Calculated properties

- BN (F-43m), interstitial H, net spin 0 μB at charge +1 and 1 μB at charge 0: DD-r2SCAN generalised configuration coordinate offset ΔQ between the +1 and 0 charge states 0.89 amu^½ Å, largest atomic displacement between the +1 and 0 charge states 0.47 Å
- cubic diindium trioxide, substitutional selenium impurity at the oxygen site (SeO), spin state with total moment 1 μB for defect charge +3 and 0 μB for defect charge +2, metastable form of the defect at charge +3: HISS (remark: it has rearranged away from the named sites; one charge is never the lowest (negative U)) generalised configuration coordinate offset ΔQ between the +3 and +2 charge states 2.94 amu^½ Å, largest atomic displacement between the +3 and +2 charge states 0.17 Å